Simulation summary

chalcopyrite CuGaSe2 by GGA-PBEsol -> G_VRH 30.75 GPa, polycrystalline Young's modulus (Hill) 80.55 GPa, elastic stiffness coefficient c11 96.36 GPa, elastic stiffness coefficient c12 57.89 GPa, elastic stiffness coefficient c13 57.84 GPa, elastic stiffness coefficient c33 95.63 GPa